Simulation summary

Calculations on Be3Al2Si6O18 (beryllium aluminium silicate) in P6/mcc with r²SCAN yield a hole mass (in the ab plane) of 7.2 m_e and a hole mass (along c) of 1.1 m_e.
With r2SCAN+rVV10, we obtain for C10H9N in P21/c a hole mass (along b) of 3.5 m_e, a hole mass (at 4° from the normal to the ab plane) of 7.3 m_e and a hole mass (at 4° from a) of 30 m_e.
With r2SCAN+U, we obtain for V(PO4)F in P-1 a hole mass (at 12° from [01−1]) of 5.7 m_e, a hole mass (at 20° from the normal to the bc plane) of 9.4 m_e and a hole mass (at 18° from [1−1−1]) of 28 m_e.
Calculations on RbSO2F (rubidium fluorosulfite) in P21/m with r²SCAN yield a hole mass (at 22° from [10−1]) of 2.5 m_e, a hole mass (along [101]) of 6.4 m_e and a hole mass (along b) of 13 m_e.